DFT results

According to HSE, substitutional scandium on the hafnium site (Sc_Hf) in ordered Hf₀.₅Zr₀.₅O₂ in Pc, monoclinic (polar orthorhombic phase, Hf and Zr in alternate (001) planes, charge +1, spin 1, about C1 symmetry, nucleus: Zr with 7 O at 2.10 to 2.24 Å, 2.16 Å from the atom with the most spin) (remark: a lower, rearranged state exists; the isotropic part is numerically unsure by about 3 MHz; the isotropic part lacks core polarization) has an A(⁹¹Zr) principal value (smallest in magnitude) of 5.90 MHz, a ⁹¹Zr hyperfine interaction tensor eigenvalue of second-largest magnitude of 6.30 MHz and a largest-magnitude principal value of the ⁹¹Zr hyperfine tensor of 6.97 MHz.